DFT results

At the r2SCAN+rVV10 level, Cs3BaCe2S6 [C2/m] shows a magnetic moment at the Ce site of 0.56 μB.
At the r2SCAN+U level, Li4 Mn3 Ni1 O16 P4 [Pm] shows a magnetic moment at the Ni site of -1.73 μB.
At the DFT-r2SCAN level, Pu(PO4)F [Pnma] shows a magnetic moment at the Pu site of 3.54 μB.
According to r2SCAN+U+rVV10, AuCrI4 [C2/c] has a magnetic moment at the Au site of -0.04 μB and a magnetic moment at the Cr site of 3.24 μB.